orthorhombic TaCO4 [Cmmm, #65] by r2SCAN meta-GGA -> electronic permittivity 3.41
RbSc2NTe2 [P4/mmm] by r2SCAN meta-GGA -> electronic permittivity 8.36, lowest optical vibration 35 cm⁻¹, highest vibration at Γ, with the longitudinal shift 457 cm⁻¹, largest principal refractive index 3.09, largest principal Born charge of Sc 6.03 e